DFT results

PET-OMat-S (machine-learned potential) predicts that YMn2Al3 (space group P6/mmm) has a lowest zone-center optical phonon frequency (negative if imaginary) of 84.90 cm-1. CHGNet 0.3.0+D3(BJ) (machine-learned potential) gives triclinic LiBiV<sub>4</sub>O<sub>12</sub> (space group P-1) (5 GPa) a V/N of 11 Å^3/atom. LAK predicts that Na2TiMoO6 (space group P4/mmm) has a calculated band gap E<sub>g</sub> of 0.0 eV. PBE predicts that monoclinic ScSb<sub>3</sub>Se<sub>3</sub>Te<sub>3</sub> (space group Cm) (3 GPa) has a calculated band gap E<sub>g</sub> of 0.3 eV.